Simulation summary

Task: estimate the r2SCAN+D3(BJ) result for TaPtSe3Te [Cm, No. 8] (under biaxial strain of -3.6% in the (100) plane, other dimensions fixed).
Answer: lowest ω_opt(Γ) (< 0 if imaginary) 74.36 cm^-1